Computed values

Crystal & Symmetry & Case & Method & Bulk modulus [GPa] & expt. \\
\hline
MoCrS6 & Fm-3m & - & PET-OMat-S (machine-learned potential) & 77 & - \\
ordered PbS0.2Te0.8 & I4/mmm & - & GFN1-xTB (tight binding) & 93 & - \\
MoSb & P-6m2 & - & DFT-PBE & 141 & - \\
ordered Mg0.25Cd0.25Zn0.5O & P-42m & - & SevenNet-0 (machine-learned potential) & 116 & - \\
SnC & F-43m & on the lattice of TiC & PET-OMat-S (machine-learned potential) & 296 & - \\
ordered In0.125Ga0.875Sb & P3m1 & - & PET-MAD-S 1.6+D3(BJ) (machine-learned potential) & 50 & - \\
copper(I) chloride & F-43m & in the CuBr lattice & GFN1-xTB (tight binding) & 28 & unstrained CuCl (sphalerite, F-43m): bulk modulus = 39.3 GPa \\
face-centered cubic gold & - & - & CHGNet 0.3.0 (machine-learned potential) & 107 & bulk modulus = 166 GPa (298 K) \\
Bi2FeAlO6 & P4/mmm & - & MACE-MPA-0 (machine-learned potential) & 134 & - \\
PtPdNi2 & C2/m & - & EAM (force field) & 197 & - \\
FePtNi & P3m1 & - & PET-OMat-S (machine-learned potential) & 194 & - \\
SnSSe & Cm & - & rVV10 & 35 & - \\
BaYbPCl & R3m & - & MACE-MPA-0+D3(BJ) (machine-learned potential) & 34 & - \\
h-BN & P63/mmc & - & DFT (LDA) & 157 & bulk modulus = 36 GPa (h-BN) \\
ordered In0.5Ga0.5As0.5Sb0.5 & Pmm2 & - & MACE-MPA-0 (machine-learned potential) & 47 & - \\
Ga3PAs2 & P3m1 & - & PET-MAD-S 1.6 (machine-learned potential) & 67 & - \\